Crystal; System; Functional; Remark; Result
amorphous In-Zn mixed oxide with a molar In-to-Zn ratio of 1:5; "In atom (bonded to 5 O; 3.83 Å from the defect) at an O vacancy (charge +2; the missing O was bonded to 4 Zn; nearest metals Zn at 1.9 Å, Zn at 2.2 Å, Zn at 2.5 Å, Zn at 2.5 Å and Zn at 3.3 Å)"; LAK on r2SCAN geometries; "such values missed their lab check, which had only other elements; a learned potential made the glass"; C_Q (e²qQ/h) of ¹¹⁵In 356 MHz
amorphous In-Ga mixed oxide with a molar In-to-Ga ratio of 1:5; "In atom (bonded to 5 O; 3.95 Å from the defect) at interstitial H (charge +1; as a hydroxyl; nearest metals Ga at 2.3 Å, Ga at 2.5 Å, In at 2.5 Å, Ga at 2.6 Å and Ga at 3.0 Å)"; LAK on r2SCAN geometries; "such values missed their lab check, which had only other elements; a learned potential made the glass"; C_Q (e²qQ/h) of ¹¹⁵In 290 MHz
amorphous In-Zn mixed oxide with a molar In-to-Zn ratio of 5:1; In atom (bonded to 5 O at 2.07 to 2.15 Å) (the higher in coupling of 2 such), melt-quench model no. 4, without defects; LAK on r2SCAN geometries; "such values missed their lab check, which had only other elements; a learned potential made the glass"; C_Q (e²qQ/h) of ¹¹⁵In 218 MHz
amorphous In-Zn oxide (In:Zn = 2:1); "In atom (bonded to 5 O; to 6 O without the defect; 3.93 Å from the defect) at an O vacancy (charge +2; the missing O was bonded to 4 In and 1 Zn; nearest metals In at 2.3 Å, In at 2.3 Å, Zn at 2.4 Å, In at 2.4 Å and In at 2.5 Å)"; LAK on r2SCAN geometries; "such values missed their lab check, which had only other elements; a learned potential made the glass"; C_Q (e²qQ/h) of ¹¹⁵In -152 MHz
amorphous In2O3; "In atom (neighbours O at 2.11, 2.15, 2.16, 2.17, 2.18 and 2.32 Å; nearest metal In at 2.95 Å; 2.38 Å from the defect) at interstitial H (charge +1; as a hydroxyl; nearest metals In at 2.4 Å, In at 2.7 Å, In at 2.7 Å, In at 2.8 Å and In at 2.8 Å)"; DFT-r2SCAN; "such values missed their lab check, which had only other elements; a learned potential made the glass"; "C_Q (e²qQ/h) of ¹¹⁵In -183 MHz; η (EFG) 0.83"
amorphous In-Ga-Zn-O (In:Ga:Zn = 2:3:1); "In atom (bonded to 6 O; 2.48 Å from the defect) at interstitial H (charge +1; as a hydroxyl; nearest metals Ga at 2.4 Å, In at 2.5 Å, Ga at 2.5 Å, Ga at 2.8 Å and Ga at 3.0 Å)"; LAK on r2SCAN geometries; "such values missed their lab check, which had only other elements; a learned potential made the glass; includes a lasting rearrangement of the glass"; C_Q (e²qQ/h) of ¹¹⁵In 201 MHz
amorphous In-Ga-Zn-O (In:Ga:Zn = 3:2:1); "In atom (bonded to 6 O; 3.45 Å from the defect) at an O vacancy holding one H (charge -1; as H on metal; the missing O was bonded to 2 In and 2 Ga; nearest metals Ga at 1.7 Å, Ga at 1.9 Å, In at 2.9 Å, In at 3.4 Å and In at 3.4 Å)"; HSE06 on r2SCAN geometries; "such values missed their lab check, which had only other elements; a learned potential made the glass; it may ionize in a larger cell; metals trap two of the electrons, and in HSE06 such forms are almost never as stable as charge +1; includes a lasting rearrangement of the glass"; C_Q (e²qQ/h) of ¹¹⁵In 109 MHz
amorphous InGaZnO₄ with a low mass density of 5.53 g cm⁻³; "In atom (with a share of the trapped electrons; neighbours O at 2.11, 2.17, 2.21 and 2.54 Å; nearest metal Zn at 2.73 Å; 1.75 Å from the defect) at an O vacancy with one H 3.2 Å away (charge -1; as H on metal; the missing O was bonded to 3 In and 1 Ga; the metals nearest to the vacant site are Zn at 1.4 Å, In at 1.8 Å, In at 2.3 Å, Ga at 3.0 Å and Ga at 3.5 Å)"; LAK on r2SCAN geometries; "such values missed their lab check, which had only other elements; a learned potential made the glass; metals trap two of the electrons, and in HSE06 such forms are almost never as stable as charge +1; includes a lasting rearrangement of the glass"; "C_Q (e²qQ/h) of ¹¹⁵In -292 MHz; η (EFG) 0.32"
amorphous In-Ga-Zn oxide (In:Ga:Zn = 2:1:3); "In atom (bonded to 5 O; to 6 O without the defect; 3.39 Å from the defect) at interstitial H (charge -1; as a hydroxyl; nearest metals Zn at 2.3 Å, Zn at 2.4 Å, Zn at 2.5 Å, Zn at 2.6 Å and In at 2.8 Å)"; HSE06 on r2SCAN geometries; "such values missed their lab check, which had only other elements; a learned potential made the glass; metals trap two of the electrons, and in HSE06 such forms are almost never as stable as charge +1; includes a lasting rearrangement of the glass"; C_Q (e²qQ/h) of ¹¹⁵In 244 MHz
amorphous In-Ga-Zn-O (In:Ga:Zn = 3:1:1); "In atom (bonded to 5 O; to 6 O without the defect; 2.48 Å from the defect) at an O vacancy with one H 2.9 Å away (charge -1; as H on metal; the missing O was bonded to 2 In, 1 Ga and 1 Zn; the metals nearest to the vacant site are In at 1.4 Å, Ga at 1.7 Å, In at 2.5 Å, Zn at 2.5 Å and In at 3.6 Å)"; DFT-r2SCAN; "such values missed their lab check, which had only other elements; a learned potential made the glass; metals trap two of the electrons, and in HSE06 such forms are almost never as stable as charge +1"; "C_Q (e²qQ/h) of ¹¹⁵In -110 MHz; η (EFG) 0.88"
amorphous In-Ga-Zn-O (In:Ga:Zn = 10:1:1); In atom (bonded to 6 O at 2.04 to 2.43 Å), melt-quench model no. 6, without defects; LAK on r2SCAN geometries; "such values missed their lab check, which had only other elements; a learned potential made the glass"; C_Q (e²qQ/h) of ¹¹⁵In -268 MHz
amorphous In-Ga oxide (In:Ga = 2:1); "In atom (bonded to 5 O; to 6 O without the defect; 3.92 Å from the defect) at an O vacancy (charge 0; the missing O was bonded to 2 In and 2 Ga; nearest metals In at 1.8 Å, Ga at 1.8 Å, In at 2.1 Å, Ga at 2.3 Å and Ga at 3.7 Å)"; HSE06 on r2SCAN geometries; "such values missed their lab check, which had only other elements; a learned potential made the glass"; C_Q (e²qQ/h) of ¹¹⁵In 388 MHz
amorphous In-Ga-Zn-O (In:Ga:Zn = 2:1:1); "In atom (bonded to 6 O; 3.32 Å from the defect) at an O vacancy with one H 2.6 Å away (charge -1; as H on metal; the missing O was bonded to 3 In; the metals nearest to the vacant site are In at 1.7 Å, In at 1.8 Å, In at 2.3 Å, In at 3.1 Å and Ga at 3.4 Å)"; LAK on r2SCAN geometries; "such values missed their lab check, which had only other elements; a learned potential made the glass; it may ionize in a larger cell; metals trap two of the electrons, and in HSE06 such forms are almost never as stable as charge +1"; C_Q (e²qQ/h) of ¹¹⁵In 218 MHz
amorphous In-Ga mixed oxide with a molar In-to-Ga ratio of 1:1; "In atom (bonded to 6 O; 3.29 Å from the defect) at interstitial H (charge -1; as a hydroxyl; nearest metals Ga at 2.6 Å, In at 2.7 Å, In at 2.9 Å, In at 2.9 Å and Ga at 2.9 Å)"; DFT-r2SCAN; "such values missed their lab check, which had only other elements; a learned potential made the glass; metals trap two of the electrons, and in HSE06 such forms are almost never as stable as charge +1"; "C_Q (e²qQ/h) of ¹¹⁵In 248 MHz; η (EFG) 0.25"
amorphous In-Ga mixed oxide with a molar In-to-Ga ratio of 1:2; In atom (bonded to 6 O at 2.14 to 2.23 Å), melt-quench model no. 5, without defects; LAK on r2SCAN geometries; "such values missed their lab check, which had only other elements; a learned potential made the glass"; C_Q (e²qQ/h) of ¹¹⁵In -141 MHz
amorphous In-Ga-Zn-O (In:Ga:Zn = 5:1:3); "In atom (bonded to 5 O; 3.77 Å from the defect) at an O vacancy holding one H (charge -1; as H on metal; the missing O was bonded to 1 In, 1 Ga and 1 Zn; nearest metals Zn at 1.5 Å, In at 2.1 Å, Ga at 2.5 Å, Zn at 3.3 Å and Zn at 3.4 Å)"; DFT-r2SCAN; "such values missed their lab check, which had only other elements; a learned potential made the glass; it may ionize in a larger cell; metals trap two of the electrons, and in HSE06 such forms are almost never as stable as charge +1; the sign means little, as η is near 1"; "C_Q (e²qQ/h) of ¹¹⁵In 334 MHz; η (EFG) 0.92"